[r2SCAN] Ba2IrO4 (I4/mmm): bulk modulus B = 125 GPa
[r2SCAN] In6 S2 Se3 (#166): ρ(300 K) for 8 nm × 8 nm wire (r2SCAN, SOC-corrected where applicable) = 127.3 μΩ·cm, Drude relaxation time at 300 K (r2SCAN, with any spin-orbit correction) = 7.8 fs, phonon-limited resistivity at 77 K from the Ziman formula (r2SCAN, including any spin-orbit correction) = 21.28 μΩ·cm, bare plasma frequency from the r2SCAN functional, after any correction for spin-orbit effects = 2.42 eV, temperature coefficient of the phonon-limited resistivity at 300 K = 0.347 % per K, resistivity along the most resistive direction divided by that along the least resistive (r²SCAN, any spin-orbit correction included) = 2.15
[LDA] Bi3 Te1 (#47): mean atomic volume = 32.2 Å³/atom
[r2SCAN] Ag1 Li3 Sr3 (#44): E_form = -0.06 eV per atom